Computed values

Compound, Theory, Remark, Refractive index n at λ = 633 nm
amorphous B43Si30H27 at 1.561 g/cm³, r2SCAN with HSE06's shift, a learned potential made the glass; this method failed a lab check: refractive index, 2.999
"melt-quenched amorphous Si–N (54 at.% Si and 46 at.% N, 2.952 g/cc)", r2SCAN with HSE06's shift, a learned potential made the glass; this method failed a lab check: refractive index, 2.769